Simulation summary

Q: What does r2SCAN give for an O atom (neighbours In at 2.06 Å (which has 5 O), In at 2.12 Å (5 O), In at 2.20 Å (6 O); 2.49 Å from the defect) at interstitial H (charge -1; as H on metal; nearest metals Zn at 1.7 Å, In at 1.8 Å, In at 2.8 Å, Ga at 3.3 Å and Zn at 3.5 Å) in a-InGaZnO₄ model prepared by cooling at 3 K/ps (remark: not checked against measurements; a learned potential made the glass; usually not the lowest form at this charge; without the cell's charged background, about 0.2 eV higher per unit of positive charge; with the core hole its sign may differ)?
A: The initial-state O 1s binding-energy shift (relative to its element's mean in the defect-free film) is 0.10 eV and the initial-state O 1s binding-energy shift (relative to the same atom without the defect) is -0.68 eV.